[BEEF-vdW on rescaled rev-vdW-DF2 geometries] one nitrogen atom incorporated substitutionally on the titanium sublattice 4.5 Å beneath the C49-TiSi2(021) surface terminated by silicon, axes a < c < b, N relaxes off the site (remark: the same calculation in rev-vdW-DF2 missed its lab check on pure metals; the real surface would probably be partly covered by its own adatoms): E_subst for N replacing Ti, with μ(N) = E(NH3, gas) − (3/2)E(H2, gas) and μ(Ti) = E(solid Ti) per atom = 3.97 eV
[rev-vdW-DF2] Si-terminated NiSi2(111) surface with one Si atom at 3.0 Å depth replaced by Br (remark: this method missed its lab check on pure metals): substitution energy ΔE_sub (Br source: HBr gas minus 0.5 H2, Si sink: solid Si) = 3.00 eV, ΔE_seg (this site minus the equivalent site at 4.6 Å depth) = -0.09 eV
[BEEF-vdW on rescaled rev-vdW-DF2 geometries] Al-terminated γ-TiAl(110) with one Al atom replaced by Cl at a depth of 5.5 Å, indices of the four-atom cell (remark: the same calculation in rev-vdW-DF2 missed its lab check on pure metals): substitution energy ΔE_sub (Cl source: HCl gas minus 0.5 H2, Al sink: solid Al) = 2.62 eV
[rev-vdW-DF2] Si in place of one N atom 4.8 Å below the N-terminated ε-TaN(10-11) surface (remark: this method missed its lab check on pure metals): substitution energy (Si taken from solid Si, N returned to gaseous NH3 minus 3/2 H2) = 5.76 eV